## a free-standing (001) film of 12 cation layers cut from polar orthorhombic (Pca21) Hf0.5Zr0.5O2, polar axis c, Hf and Zr in alternate planes, with 2 H2O taken up on each face and 1 × (H⁺ taken off on the positive face and H⁺ added on the negative face) per 26 Å² cell
r2SCAN+rVV10 results
remark: not checked against measurements
interlayer relaxation between cation layers 1 and 2 relative to the bulk (numbered from the positive polar surface): -0.2 %
interlayer relaxation between cation layers 2 and 3 relative to the bulk (numbered from the positive polar surface): -0.5 %
interlayer relaxation between cation layers 3 and 4 relative to the bulk (numbered from the positive polar surface): -0.2 %
interlayer relaxation between cation layers 4 and 5 relative to the bulk (numbered from the positive polar surface): -0.1 %
interlayer relaxation between cation layers 5 and 6 relative to the bulk (numbered from the positive polar surface): -0.1 %
interlayer relaxation between cation layers 6 and 7 relative to the bulk (numbered from the positive polar surface): -0.1 %

## unsupported (01-12) slab of corundum-type α-Ga2O3 (space group R-3c) containing 8 cation layers, indexed on a 5.0 × 5.0 × 13.4 Å cell, with 1 H2O taken up on each face per 27 Å² cell
r2SCAN+rVV10 results
remark: not checked against measurements
interlayer relaxation between cation layers 1 and 2 relative to the bulk (numbered from the surface, averaged over both faces): -0.2 %
interlayer relaxation between cation layers 2 and 3 relative to the bulk (numbered from the surface, averaged over both faces): 0.8 %
interlayer relaxation between cation layers 3 and 4 relative to the bulk (numbered from the surface, averaged over both faces): -0.5 %
interlayer relaxation between cation layers 4 and 5 relative to the bulk (numbered from the surface, averaged over both faces): -0.1 %

## m-HfO2 (111) slab in vacuum (P21/c, 5 cation layers), at +1.5% biaxial strain, bare
r2SCAN+rVV10 results
remark: this method missed its lab check
interlayer relaxation between cation layers 1 and 2 relative to the bulk (numbered from the surface, averaged over both faces): -0.4 %
interlayer relaxation between cation layers 2 and 3 relative to the bulk (numbered from the surface, averaged over both faces): 0.1 %

## isolated slab of 8 cation layers cleaved from bulk Fm-3m fluorite CeO2 parallel to (110), with 1 × (O replaced by 2 Cl) on each face per 42 Å² cell
r2SCAN+rVV10 results
remark: not checked against measurements
interlayer relaxation between cation layers 1 and 2 relative to the bulk (numbered from the surface, averaged over both faces): -3.8 %
interlayer relaxation between cation layers 2 and 3 relative to the bulk (numbered from the surface, averaged over both faces): 1.3 %
interlayer relaxation between cation layers 3 and 4 relative to the bulk (numbered from the surface, averaged over both faces): -0.4 %
interlayer relaxation between cation layers 4 and 5 relative to the bulk (numbered from the surface, averaged over both faces): 0.3 %

## freestanding (011)-oriented ZrO2 thin film 4 cation layers thick, cut from the ferroelectric orthorhombic Pca2_1 phase, polar axis c, with 3 H2O taken up on each face and 1 × (H⁺ taken off on the positive face and H⁺ added on the negative face) per 38 Å² cell
r2SCAN+rVV10 results
remark: not checked against measurements
interlayer relaxation between cation layers 1 and 2 relative to the bulk (numbered from the positive polar surface): -10.6 %
interlayer relaxation between cation layers 2 and 3 relative to the bulk (numbered from the positive polar surface): 5.4 %
interlayer relaxation between cation layers 3 and 4 relative to the bulk (numbered from the positive polar surface): -5.5 %

## (110)-cut slab of alpha-PbO2-type TiO2 (Pbcn) with 5 cationic layers and vacuum on both sides, indexed on a 4.5 × 5.5 × 4.9 Å cell, bare
r2SCAN+rVV10 results
remark: this method missed its lab check
interlayer relaxation between cation layers 1 and 2 relative to the bulk (numbered from the surface, averaged over both faces): -0.8 %
interlayer relaxation between cation layers 2 and 3 relative to the bulk (numbered from the surface, averaged over both faces): -0.9 %

## unsupported (110) nanosheet of 10 cation layers taken from cubic rock-salt MgO (Fm-3m), in-plane lattice relaxed, with areas as cut, bare
r2SCAN+rVV10 results
remark: this method missed its lab check
interlayer relaxation between cation layers 1 and 2 relative to the bulk (numbered from the surface, averaged over both faces): -13.7 %
interlayer relaxation between cation layers 2 and 3 relative to the bulk (numbered from the surface, averaged over both faces): 7.5 %
interlayer relaxation between cation layers 3 and 4 relative to the bulk (numbered from the surface, averaged over both faces): -2.2 %
interlayer relaxation between cation layers 4 and 5 relative to the bulk (numbered from the surface, averaged over both faces): 1.7 %
interlayer relaxation between cation layers 5 and 6 relative to the bulk (numbered from the surface, averaged over both faces): -0.4 %